Computed values

YCo4Al in P-6m2, Pt substituting for Co (6-fold site), 1 in 24 by WC => mean density of states in a window of roughly ±0.4 eV centred on EF 1.130 states/eV per atom, degree of spin polarisation around EF -55.56 %, net spin magnetisation per cell 25.68 μ_B, largest local spin magnetic moment μ_spin 1.362 μ_B
Ta4Nb4CN3 in P3m1, substitutional W on the Ta site (W_Ta) (site 2 of 4), substituted fraction x = 1/16 by rev-vdW-DF2 => mean density of states in a window of roughly ±0.4 eV centred on EF 0.409 states/eV per atom
Ag2Cd4Tl2S7Cl in P1, middle impurity pair by DFT (LDA) (remark: doubtful: it includes the strain energy of another functional's geometry) => E(pair) − E(isolated defects) -0.872 eV
MgCo6P4 in P-6m2, As substituting for P (9-fold site), 1 in 12 by BEEF-vdW => mean density of states in a window of roughly ±0.4 eV centred on EF 0.631 states/eV per atom
KRh2P2 in I4/mmm, (101) surface, 3.7 Å film by DFT-PBEsol => E_vac − EF 4.31 eV
UAsTe (100) in P4/nmm, 8.1 Å thick film by PBEsol+SOC => surface energy per unit area 1.01 J/m2
RuBiAs in P21/c by DFT (r2SCAN) => a 6.481 Å, b-axis length 6.460 Å, lattice parameter c 6.551 Å, density ρ 10.04 g/cm3, average nearest-neighbour interatomic distance 2.515 Å, lattice angle β of the conventional cell 111.7 degrees
SnGe4S3Te2 in R3m, (11-20) surface, 8.1 Å film by PET-OMAD-S (machine-learned potential) => surface energy per unit area 0.23 J/m2
Pt4SSe5Te2 in P1, neutral Pt-on-Se antisite (site 3 of 5), 24-atom cell by hybrid DFT (HSE06) => mean density of states in a window of roughly ±0.4 eV centred on EF 0.146 states/eV per atom
CaAuGa, (100) film, about 8 Å thick (on the ordered crystal's own axes), with Y for the outermost Ca by DFT-PBEsol => E_vac − EF 3.27 eV
Ti8C3P2N3 in P-3m1, substitutional As on the P site (As_P), 12.5% As doping by DFT-PBEsol => mean density of states in a window of roughly ±0.4 eV centred on EF 0.348 states/eV per atom
CoPdPt7 in Fmm2 by PET-OMat-S (machine-learned potential) => average volume per atom 15.1 Å^3/atom